Computed values

DFT-HSE06 gives Ga16As11SeSb4 [P1] a theoretical width of the largest electronic gap close to E$_F$ of 0.708 eV and a theoretical energy of the lowest unoccupied state relative to the highest occupied state of 0.000 eV.

DFT-HSE06 predicts that Ir at the Ga position (Ir$_\text{Ga}$) (site 2 of 2) in monoclinic CaGa$_4$O$_7$ [C2/c, monoclinic] (sublattice concentration 1/8) has a theoretical width of the largest electronic gap close to E$_F$ of 2.047 eV and a theoretical energy of the lowest unoccupied state relative to the highest occupied state of 2.047 eV.

DFT-PBEsol gives F at the O position (F$_\text{O}$) (next to 2 Sn and 2 Zn) in monoclinic Zn$_4$HfSnO$_8$ [P2/m, monoclinic] (sublattice concentration 1/16) a substitution energy E$_{sub}$ of 0.60 eV.

EAM (force field) gives the (001) surface plane of tetragonal CoPt [I4$_1$/amd, tetragonal] (9.4 Å slab) a surface energy σ of 2.55 J/m2.

r2SCAN+SOC gives a neutral vacancy on the Ta sublattice (V$_\text{Ta}$) in cubic Ta$_6$GaSb [Pm-3, cubic] (32-atom host supercell) a near-Fermi-level density of states (DOS, window half-width ≈ 0.4 eV) of 0.836 states/eV per atom.

BEEF-vdW gives a neutral vacancy on the Ni sublattice (V$_\text{Ni}$) (site 2 of 3) in tetragonal Y$_2$Ni$_4$AuAs$_3$ [P-4m2, tetragonal] (relative to the pure elements, supercell of 30 atoms) (remark: doubtful: it includes the strain energy of another functional's geometry) a defect formation enthalpy ΔH$_f$ of 0.59 eV.

DFT-HSE06 predicts that the (100) surface plane of monoclinic BaMg$_3$Ga$_2$ [C2/m, monoclinic] (7.7 Å slab) has a near-Fermi-level density of states (DOS, window half-width ≈ 0.2 eV) of 0.483 states/eV per atom.

SCAN+rVV10 gives a neutral vacancy on the Sr sublattice (V$_\text{Sr}$) in trigonal Sr$_6$IrPt [P-31c, trigonal] (relative to the pure elements, supercell of 32 atoms) (remark: doubtful: it includes the strain energy of another functional's geometry) a defect formation enthalpy ΔH$_f$ of 2.50 eV.

r2SCAN+D4 predicts that the (010) surface plane of monoclinic ordered Mg$_{0.5}$Cd$_{0.5}$S$_{0.25}$Te$_{0.75}$ [Cm, monoclinic] (8.9 Å slab) has a conduction band minimum below the vacuum level of 3.47 eV.

PET-OMat-S (machine-learned potential) gives Ru substituting for Co in V2CoGa [P4/mmm] (1 in 8) a substitution energy E$_{sub}$ of -0.07 eV.

GLLB-SC gives a neutral vacancy on the S sublattice (V$_\text{S}$) in antifluorite Li$_2$S (48-atom host supercell) (remark: doubtful) a theoretical width of the largest electronic gap close to E$_F$ of 3.202 eV.

r2SCAN+SOC gives the (010) surface plane of orthorhombic Zr$_5$C$_4$N [Immm, orthorhombic] (4.6 Å slab) a near-Fermi-level density of states (DOS, window half-width ≈ 0.2 eV) of 0.277 states/eV per atom.